DFT results

SrCrMoO6 in Cm, #8 by r²SCAN-L => magnetic moment 0.22 Bohr magnetons per atom
CrSn2O6 in P42/mnm, #136, -2.4% uniaxial strain along [110], other dimensions held by r2SCAN meta-GGA => magnetic moment 0.22 Bohr magnetons per atom
Ni2Cu in P-3m1, #164, +1.5% biaxial strain in the (0001) plane by r²SCAN-L => magnetic moment 0.36 Bohr magnetons per atom
SnV4CGe4 in I-4m2, #119 by DFT (PBEsol) => magnetic moment 0.26 Bohr magnetons per atom
TiVSn2S8 in P2/m, #10 by HSE06+D3(BJ) => magnetic moment 0.08 Bohr magnetons per atom
K3MoS4 in I-43m, #217 by vdW-DF-cx => magnetic moment 0.09 Bohr magnetons per atom
Y6IrO12 in R-3, +4.5% uniaxial strain along [0001], other dimensions held by optPBE-vdW => magnetic moment 0.16 Bohr magnetons per atom
Tl2NaSmCl6 in Fm-3m, #225 by r2SCAN meta-GGA => magnetic moment 0.50 Bohr magnetons per atom
Li4MnPd5 in P4/mmm, #123 by HSE06 hybrid DFT (remark: not the ground state) => magnetic moment 0.48 Bohr magnetons per atom
URh2Si2 in I4/mmm, #139, +3.6% biaxial strain in the (110) plane by optB86b-vdW => magnetic moment 0.00 Bohr magnetons per atom
Mn2N in Pnnm, #58, +1% biaxial strain in the (001) plane by r2SCAN meta-GGA => magnetic moment 1.70 Bohr magnetons per atom
PbFCl-type NdSF by HSE06+SOC => magnetic moment 0.98 Bohr magnetons per atom